## HfCe2O6 (P-3m1, trigonal)
r2SCAN+rVV10 results
formation energy from the elements: -3.8 eV per atom

## ZrGa2-type Al2Ti
v2-sregTM results
DOS within ~0.2 eV of E_F: 0.432 states/eV per atom

## Ir4Fe11Mn (Pm-3m, cubic), (001) plane strained biaxially by +1.6%
r2SCAN meta-GGA results
ρ: 11.46 g/cm³
average nearest-neighbour interatomic distance: 2.553 angstrom
min. Ir–1NN distance: 2.539 angstrom
distance from iridium to the furthest atom in its first coordination sphere: 2.582 angstrom
perpendicular strain ε_⊥ along the (001) normal: -1.884 %

## Ge3TeS3Se2 (P3m1, trigonal)
HSE06+D3(BJ) results
remark: doubtful: it includes the strain energy of another functional's geometry
formation energy from the elements: -0.2 eV per atom

## Hg3Cd4Se3Te4 (R3m, rhombohedral)
DFT (PBEsol) results
formation energy from the elements: -0.3 eV per atom

## In3MgBa (I-4m2, tetragonal), at 2 gigapascals
DFT (PBEsol) results
volume: 27 Å^3/atom

## Cu2MoHf5 (I4/mmm, tetragonal)
r2SCAN meta-GGA results
volume: 18 Å^3/atom

## Ir4La2Si4ON (P4/mmm, tetragonal)
r2SCAN meta-GGA results
computed bandgap energy: 0.0 eV